With DFT-r2SCAN, we obtain for the (100) surface of monoclinic PdNi5 in C2/m (3.8 Å thick) a near-Fermi-level density of states (DOS, window half-width ≈ 0.2 eV) of 1.044 states/eV per atom, a spin polarisation of the electronic states near the Fermi level of -71.78 % and a highest spin moment of any atom of 0.926 Bohr magnetons.
Calculations on hexagonal MoSiC2 in P63mc with DFT-r2SCAN yield a near-Fermi-level density of states (DOS, window half-width ≈ 0.2 eV) of 0.309 states/eV per atom.
Calculations on the (100) surface of MgZn in Pmmn (7.8 Å film) with DFT-PBEsol (remark: doubtful) yield a near-Fermi-level density of states (DOS, window half-width ≈ 0.2 eV) of 0.358 states/eV per atom.
Calculations on cubic lithium metal (Li) in Fm-3m with DFT (LDA) yield a near-Fermi-level density of states (DOS, window half-width ≈ 0.2 eV) of 0.498 states/eV per atom and a Fermi velocity averaged over the Fermi surface of 7.773 10⁵ m/s.
Calculations on WFe2Al in Fm-3m with DFT-r2SCAN (remark: not the ground state) yield a near-Fermi-level density of states (DOS, window half-width ≈ 0.2 eV) of 0.704 states/eV per atom, a Fermi velocity averaged over the Fermi surface of 1.943 10⁵ m/s, a spin polarisation of the electronic states near the Fermi level of 92.51 % and a highest spin moment of any atom of 0.694 Bohr magnetons.
Calculations on the (001) surface of orthorhombic chromium monoboride (5.8 Å thick) with DFT-PBEsol yield a near-Fermi-level density of states (DOS, window half-width ≈ 0.2 eV) of 0.766 states/eV per atom, a spin polarisation of the electronic states near the Fermi level of 25.67 % and a highest spin moment of any atom of 1.202 Bohr magnetons.
With DFT-PBE, we obtain for the (100) surface of orthorhombic HfZrN in Pmn21 (4.9 Å thick) a near-Fermi-level density of states (DOS, window half-width ≈ 0.2 eV) of 0.899 states/eV per atom.
With PBE+D3(BJ), we obtain for the (010) surface of monoclinic CuAu in C2/m (13.7 Å thick) a near-Fermi-level density of states (DOS, window half-width ≈ 0.2 eV) of 0.352 states/eV per atom.
Calculations on rhombohedral Sb in R-3m with optB86b-vdW (remark: doubtful) yield a near-Fermi-level density of states (DOS, window half-width ≈ 0.2 eV) of 0.063 states/eV per atom.
Calculations on tetragonal Ti2CrN3 in I4/mmm with DFT (LDA) yield a near-Fermi-level density of states (DOS, window half-width ≈ 0.2 eV) of 0.374 states/eV per atom, a spin polarisation of the electronic states near the Fermi level of -7.04 % and a highest spin moment of any atom of 2.130 Bohr magnetons.
Calculations on a thin (10-10)-oriented layer of zirconium monogermanide (ZrGe) (≈10-Å-thick layer) with rev-vdW-DF2 (remark: doubtful) yield a near-Fermi-level density of states (DOS, window half-width ≈ 0.2 eV) of 0.298 states/eV per atom.
With DFT-PBEsol, we obtain for the (11-20) surface of MnFeNi in P3m1 (4.9 Å film) (remark: doubtful) a near-Fermi-level density of states (DOS, window half-width ≈ 0.2 eV) of 1.743 states/eV per atom.
With DFT-PBE, we obtain for the (11-20) surface of PtIr in R-3m (6.9 Å film) a near-Fermi-level density of states (DOS, window half-width ≈ 0.2 eV) of 1.629 states/eV per atom.
With DFT-PBEsol, we obtain for the (100) surface of monoclinic Fe2Ni3 in C2/m (10.7 Å thick) a near-Fermi-level density of states (DOS, window half-width ≈ 0.2 eV) of 1.007 states/eV per atom, a spin polarisation of the electronic states near the Fermi level of -67.55 % and a highest spin moment of any atom of 2.879 Bohr magnetons.
Calculations on rhombohedral Au6Cu in R-3m with DFT-PBEsol yield a near-Fermi-level density of states (DOS, window half-width ≈ 0.2 eV) of 0.291 states/eV per atom.
Calculations on the (001) surface of cubic iron (Fe) in Fm-3m (6.8 Å thick) with DFT-PBE yield a near-Fermi-level density of states (DOS, window half-width ≈ 0.2 eV) of 0.966 states/eV per atom and a spin polarisation of the electronic states near the Fermi level of -39.37 %.
Calculations on the (101) surface of tetragonal CoNiSi4 in P4/mmm (12.4 Å thick) with DFT-PBE yield a near-Fermi-level density of states (DOS, window half-width ≈ 0.2 eV) of 0.273 states/eV per atom.
Calculations on the (001) surface of MnP-type PdSi in Pnma (12.2 Å film) with DFT-PBEsol yield a near-Fermi-level density of states (DOS, window half-width ≈ 0.2 eV) of 0.401 states/eV per atom.
With DFT (LDA), we obtain for trigonal TiMoN2 in P-3m1 a near-Fermi-level density of states (DOS, window half-width ≈ 0.2 eV) of 0.270 states/eV per atom and a Fermi velocity averaged over the Fermi surface of 3.666 10⁵ m/s.
With rev-vdW-DF2, we obtain for the (001) surface of Co2Cu in P2/m (6.1 Å film) a near-Fermi-level density of states (DOS, window half-width ≈ 0.2 eV) of 1.042 states/eV per atom, a spin polarisation of the electronic states near the Fermi level of -69.18 % and a highest spin moment of any atom of 1.688 Bohr magnetons.
Calculations on a thin (10-11)-oriented layer of dititanium oxide (Ti2O) (thickness of about 11 Å, with substitution of the outermost Ti by Ni) with DFT-PBE yield a near-Fermi-level density of states (DOS, window half-width ≈ 0.2 eV) of 0.759 states/eV per atom.
With DFT-PBE, we obtain for Sn2CSi in P3m1 a near-Fermi-level density of states (DOS, window half-width ≈ 0.2 eV) of 0.160 states/eV per atom and a Fermi velocity averaged over the Fermi surface of 3.461 10⁵ m/s.
With DFT-PBEsol, we obtain for the (100) surface of tetragonal Nb4CN2 in I-4m2 (10.9 Å thick) a near-Fermi-level density of states (DOS, window half-width ≈ 0.2 eV) of 0.470 states/eV per atom.
Calculations on the (111) surface of CoAl3 in Pm-3m (8.7 Å film) with DFT-PBE yield a near-Fermi-level density of states (DOS, window half-width ≈ 0.2 eV) of 0.552 states/eV per atom.
Calculations on trigonal Pd2AuSn2 in P3m1 with DFT-PBEsol yield a near-Fermi-level density of states (DOS, window half-width ≈ 0.2 eV) of 0.327 states/eV per atom.
With DFT-PBEsol, we obtain for the (010) surface of Ba2GeSi in Amm2 (10.0 Å film) a near-Fermi-level density of states (DOS, window half-width ≈ 0.2 eV) of 0.751 states/eV per atom.
Calculations on a thin (101)-oriented layer of BaMn2P2 (thickness of about 11 Å, with substitution of the outermost P by Sb) with DFT-PBE yield a near-Fermi-level density of states (DOS, window half-width ≈ 0.2 eV) of 0.650 states/eV per atom, a spin polarisation of the electronic states near the Fermi level of -27.14 % and a highest spin moment of any atom of 2.965 Bohr magnetons.
With PW91, we obtain for the (001) surface of tetragonal PtPd2 in I4/mmm (11.9 Å thick) a near-Fermi-level density of states (DOS, window half-width ≈ 0.2 eV) of 2.041 states/eV per atom.
With r2SCAN+SOC, we obtain for orthorhombic VWMoSi6 in Fmm2 a near-Fermi-level density of states (DOS, window half-width ≈ 0.2 eV) of 0.316 states/eV per atom.
With DFT-r2SCAN, we obtain for the (10-10) surface of hexagonal WAl5 in P6322 (12.6 Å thick) a near-Fermi-level density of states (DOS, window half-width ≈ 0.2 eV) of 0.312 states/eV per atom.
Calculations on the (010) surface of orthorhombic CoNiGeSi in Pmn21 (16.0 Å thick) with AM05 yield a near-Fermi-level density of states (DOS, window half-width ≈ 0.2 eV) of 0.674 states/eV per atom.
Calculations on tetragonal LaCu2Sn2 in P4/nmm with DFT-PBE (remark: doubtful) yield a near-Fermi-level density of states (DOS, window half-width ≈ 0.2 eV) of 0.357 states/eV per atom.